Computed values

* Ba2MgAl2As4 (space group C2/m, no. 12): r2SCAN+rVV10 stiffness matrix element C46 9.3 GPa
* Sn2Si2O7 (space group P-1): r2SCAN stiffness matrix element C24 -6.8 GPa, stiffness matrix element C25 -0.9 GPa, stiffness matrix element C26 2.7 GPa, stiffness matrix element C34 -12.2 GPa, stiffness matrix element C35 5.6 GPa, stiffness matrix element C36 -11.4 GPa
* Sc6P2S3 (space group C2/m, no. 12): r2SCAN stiffness matrix element C46 18.5 GPa
* HfTa2B4 (space group Immm, no. 71): r2SCAN stiffness matrix element C11 592 GPa, stiffness matrix element C12 168 GPa, stiffness matrix element C13 107 GPa, stiffness matrix element C22 507 GPa, stiffness matrix element C23 150 GPa, stiffness matrix element C33 613 GPa
* Tutton salt Cs2Fe(SO4)2·6H2O: r2SCAN+U stiffness matrix element C44 8.2 GPa, stiffness matrix element C55 12.9 GPa, stiffness matrix element C66 5.3 GPa, stiffness matrix element C15 -6.6 GPa, stiffness matrix element C25 0.8 GPa, stiffness matrix element C35 -4.3 GPa
* TiCr2B2 (space group I4/mmm, no. 139): r2SCAN (remark: elastically unstable) stiffness matrix element C11 299 GPa, stiffness matrix element C12 330 GPa, stiffness matrix element C13 127 GPa, stiffness matrix element C33 574 GPa, stiffness matrix element C44 188 GPa, stiffness matrix element C66 212 GPa
* V4SnC2P (space group P-6m2, no. 187): r2SCAN stiffness matrix element C11 325 GPa, stiffness matrix element C12 103 GPa, stiffness matrix element C13 114 GPa, stiffness matrix element C33 331 GPa, stiffness matrix element C44 102 GPa
* Ca3Y4S8 (space group C2/m, no. 12): r2SCAN stiffness matrix element C11 162 GPa, stiffness matrix element C12 22.9 GPa, stiffness matrix element C13 23.7 GPa, stiffness matrix element C22 159 GPa, stiffness matrix element C23 24.0 GPa, stiffness matrix element C33 156 GPa